## V4CrMn (#123)
r²SCAN results
density of states within about 0.2 eV of the Fermi level: 0.836 states/eV per atom

## RhPd4Ni4 (#139)
HSE06 results
density of states within about 0.2 eV of the Fermi level: 0.457 states/eV per atom
spin polarisation near the Fermi level: -58.36 %
largest spin moment on one atom: 1.213 μB

## La3Sb (#221), (311) face, 8.9 Å film
vdW-DF3-opt1 results
density of states within about 0.2 eV of the Fermi level: 1.361 states/eV per atom

## Cu2Sb-type MnAlGe (P4/nmm), Cu substituting for Mn, 1 in 8
HSE06 results
density of states within about 0.4 eV of the Fermi level: 0.272 states/eV per atom
spin polarisation near the Fermi level: -12.52 %
net spin moment of the cell: 24.46 μB
largest spin moment on one atom: 3.904 μB

## In5AlAs3Sb3 (#6), neutral As vacancy defect (VAs) (site 1 of 3), 24-atom cell, from the pure elements
LDA results
remark: doubtful: it includes the strain energy of another functional's geometry
formation energy: 2.30 eV

## WAl12 (#204), La-on-W substitution (LaW), 1 in 4
r²SCAN+SOC results
substitution energy: 4.00 eV

## TaCo3 (#139), (100) face, 5.4 Å film
r²SCAN results
remark: doubtful
work function: 4.35 eV

## TiS2I2 (#2), nanosheet, 2 layers
HSE06+D3 results
electron affinity: 4.65 eV

## Ti2PdS6 (P-1), sheet, 2 layers
rVV10 results
electron affinity: 5.43 eV

## Sn4RuP4 (#1)
HSE06 results
volume: 21.8 Å³ per atom

## BaSr3S4 (Cmmm)
r²SCAN results
lattice constant a: 8.694 Å
lattice constant b: 12.29 Å
lattice constant c: 4.341 Å

## Ba2LaTi2O7 (#139), neutral O vacancy defect (VO) (site 2 of 3), 24-atom cell
HSE12 results
density of states within about 0.4 eV of the Fermi level: 0.241 states/eV per atom

## RhCoZnGa (#216)
LDA results
density of states within about 0.4 eV of the Fermi level: 0.651 states/eV per atom

## ZrTiCu (#8)
PBEsol+DMFT results
largest lasting moment of a d shell in the paramagnet: 0.124 μB
largest instantaneous moment of a d shell: 1.657 μB
mass enhancement of the quasiparticles: 1.092

## In3Ga3PAs5 (#8), Ge-on-Ga substitution (GeGa) (site 2 of 3), 11.1% Ge
PBEsol results
calculated gap between filled and empty levels: 0.000 eV

## TaMo3Se8 (#6), nanosheet, 1 layer
r²SCAN+rVV10 results
mean distance to the nearest neighbour: 2.534 Å
height between the outermost atoms: 3.340 Å
lattice constant a: 3.353 Å
lattice constant b: 11.60 Å